Calculated properties

InAl2P2As (P3m1), Pb substituting for In, 1 in 4 / PBEsol (remark: doubtful: the moment doesn't fit the electron count, so bands are partly filled on this k-mesh) / net spin magnetic moment per cell: 0.557 μ_B / largest single-site spin moment (m<sub>max</sub>): 0.069 μ_B
InGa5As6 (Cm), Fe substituting for Ga (site 4 of 5), 20% Fe / PBE (remark: doubtful: the moment doesn't fit the electron count, so bands are partly filled on this k-mesh) / net spin magnetic moment per cell: 3.588 μ_B / largest single-site spin moment (m<sub>max</sub>): 2.922 μ_B
AlB<sub>4</sub>P<sub>5</sub> (#8), neutral v<sub>P</sub> (site 4 of 5), 30-atom simulation cell / PBE / net spin magnetic moment per cell: 1 μ_B / largest single-site spin moment (m<sub>max</sub>): 0.069 μ_B
Al<sub>5</sub>GaN<sub>6</sub> (#156), C<sub>N</sub> (site 6 of 6), on 1 of 24 sublattice sites / r2SCAN (remark: doubtful) / net spin magnetic moment per cell: 0.999 μ_B
beta-Si<sub>3</sub>N<sub>4</sub>, O<sub>N</sub> (site 1 of 2), on 1 of 16 sublattice sites / PBEsol (remark: doubtful) / net spin magnetic moment per cell: 0.111 μ_B / largest single-site spin moment (m<sub>max</sub>): 0.004 μ_B
phenacite-type Ge<sub>3</sub>N<sub>4</sub>, neutral v<sub>N</sub> (site 2 of 2), 28-atom simulation cell / PBEsol+D3(BJ) (remark: doubtful) / net spin magnetic moment per cell: 0.398 μ_B / largest single-site spin moment (m<sub>max</sub>): 0.019 μ_B
Zn<sub>2</sub>SnGeO<sub>6</sub> (#146), Li<sub>Zn</sub> (3-fold site), 12.5% Li doping / LDA / net spin magnetic moment per cell: 0.989 μ_B / largest single-site spin moment (m<sub>max</sub>): 0.040 μ_B
Si<sub>3</sub>CGe<sub>2</sub> (#156), Sb<sub>Si</sub> (site 5 of 6), 5.56% Sb doping / HSE03 (remark: doubtful) / net spin magnetic moment per cell: 0.500 μ_B / largest single-site spin moment (m<sub>max</sub>): 0.032 μ_B
Ga<sub>3</sub>Te<sub>2</sub>Se, Sb<sub>Te</sub> (site 4 of 4) in a sheet, 8.33% Sb doping / PBEsol (remark: doubtful) / net spin magnetic moment per cell: 0.500 μ_B / largest single-site spin moment (m<sub>max</sub>): 0.063 μ_B
TiNbO4 (I-4m2), Zr substituting for Ti, 1 in 5 / PBEsol / net spin magnetic moment per cell: 3.006 μ_B / largest single-site spin moment (m<sub>max</sub>): 0.355 μ_B
Co<sub>2</sub>NiSi<sub>6</sub> (#164), Mn<sub>Co</sub>, 12.5% Mn doping / PBEsol (remark: doubtful) / net spin magnetic moment per cell: 0.130 μ_B / largest single-site spin moment (m<sub>max</sub>): 0.110 μ_B
Ga<sub>3</sub>AlN<sub>3</sub>P (#8), Zn<sub>Ga</sub> (site 3 of 3), 5.56% Zn doping / r2SCAN+D4 (remark: doubtful) / net spin magnetic moment per cell: 0.333 μ_B / largest single-site spin moment (m<sub>max</sub>): 0.054 μ_B
In<sub>3</sub>GaTe<sub>2</sub>Se<sub>2</sub> (#156), Bi<sub>Te</sub> (site 1 of 2), on 1 of 8 sublattice sites / PBEsol+D3(BJ) (remark: doubtful: the moment doesn't fit the electron count, so bands are partly filled on this k-mesh) / net spin magnetic moment per cell: 0.555 μ_B / largest single-site spin moment (m<sub>max</sub>): 0.110 μ_B
half-Heusler TiCoSb (#216), Sn<sub>Sb</sub>, on 1 of 8 sublattice sites / PBEsol (remark: doubtful: the moment doesn't fit the electron count, so bands are partly filled on this k-mesh) / net spin magnetic moment per cell: 0.630 μ_B / largest single-site spin moment (m<sub>max</sub>): 0.088 μ_B
BaSrTi<sub>2</sub>O<sub>6</sub> (#99), neutral v<sub>Ti</sub> (site 1 of 2), 30-atom simulation cell / PBEsol / net spin magnetic moment per cell: 3.997 μ_B / largest single-site spin moment (m<sub>max</sub>): 0.562 μ_B
ilmenite-type MnSnO<sub>3</sub>, neutral Mn<sub>Sn</sub>, 40-atom simulation cell / PBE / net spin magnetic moment per cell: 3.002 μ_B / largest single-site spin moment (m<sub>max</sub>): 4.446 μ_B
InGa<sub>3</sub>Se<sub>2</sub>S<sub>2</sub> (#156), neutral S<sub>In</sub>, 32-atom simulation cell / PBE+D3(BJ) / net spin magnetic moment per cell: 1 μ_B / largest single-site spin moment (m<sub>max</sub>): 0.295 μ_B
AlN, neutral v<sub>N</sub> in a sheet, 32-atom simulation cell / PBE+D3(BJ) / net spin magnetic moment per cell: 1 μ_B / largest single-site spin moment (m<sub>max</sub>): 0.288 μ_B
B<sub>2</sub>Al<sub>3</sub>P<sub>4</sub>As (#160), Ge<sub>P</sub> (site 2 of 4), on 1 of 16 sublattice sites / PBEsol (remark: doubtful: the moment doesn't fit the electron count, so bands are partly filled on this k-mesh) / net spin magnetic moment per cell: 0.555 μ_B / largest single-site spin moment (m<sub>max</sub>): 0.032 μ_B
GaS, neutral S<sub>Ga</sub> in a sheet, 36-atom simulation cell / PBE / net spin magnetic moment per cell: 1 μ_B / largest single-site spin moment (m<sub>max</sub>): 0.260 μ_B
α-LiAlO<sub>2</sub>, neutral H<sub>i</sub>, 28-atom simulation cell / PBEsol / net spin magnetic moment per cell: 1 μ_B
In3GaAl2N6 (P3m1), Zn substituting for In (site 3 of 3), 1 in 9 / PBEsol (remark: doubtful) / net spin magnetic moment per cell: 0.178 μ_B / largest single-site spin moment (m<sub>max</sub>): 0.024 μ_B
Sn<sub>3</sub>SiGe<sub>4</sub> (#156), Sb<sub>Si</sub>, on 1 of 4 sublattice sites / PBE (remark: doubtful) / net spin magnetic moment per cell: 0.002 μ_B / largest single-site spin moment (m<sub>max</sub>): 0.000 μ_B
Al<sub>3</sub>GaO<sub>6</sub> (#148), neutral v<sub>Ga</sub>, 40-atom simulation cell / r2SCAN+rVV10 / net spin magnetic moment per cell: 3 μ_B / largest single-site spin moment (m<sub>max</sub>): 0.306 μ_B